Calculated properties

Rb2Na(CO3)2 [R-3m]; r²SCAN; net moment 0.09 μB per atom
Li7NpS6 [R3]; r²SCAN shifted to the HSE06 gap; refractive index at 589 nm (across c) 2.40; refractive index at 589 nm (along c) 2.66
NaPtPaS3 [Cmcm]; r²SCAN shifted to the HSE06 gap; refractive index at long wavelengths 2.94; electronic permittivity 8.65; refractive index at 589 nm 3.64; birefringence at long wavelengths 0.655; birefringence at 589 nm 1.443; onset of direct absorption at 1 per μm 1.67 eV
ScTi2NbN4 [P2/m]; r²SCAN; unscreened plasma energy of free electrons 6.49 eV; least unscreened plasma energy over polarisations 5.40 eV; lowest plasmon 2.82 eV; width of clear window above plasmon 0.00 eV; plasmonic quality −ε1/ε2 at 633 nm 2.9; sunlight absorbed by an opaque piece 25 %
AcNiPuO6 [P312]; r²SCAN+U; nearest neighbours (Pu–O) 2.00 Å; nearest neighbours (Ni–O) 2.07 Å; nearest neighbours (Ac–O) 2.52 Å
PbCu3TeO7 [Pnma]; r²SCAN+U; electrons per atom (filled shells, Pb 6s) 1.9; band centre from the valence band top (filled shells, Pb 6s) -5.48 eV; electrons per atom (filled shells, Pb 6p) 0.9; band centre from the valence band top (filled shells, Pb 6p) -3.34 eV; electrons per atom (filled shells, Cu 3d) 9.2; band centre from the valence band top (filled shells, Cu 3d) -3.53 eV
Cu2ZrSn2S5 [C2/m]; r²SCAN; elastic constant (C11) 53.3 GPa; elastic constant (C12) 29.1 GPa; elastic constant (C13) 16.1 GPa; elastic constant (C22) 118 GPa; elastic constant (C23) 18.9 GPa; elastic constant (C33) 106 GPa
ScPd12Sn3 [P4/mmm]; r²SCAN; energy of formation -0.59 eV per atom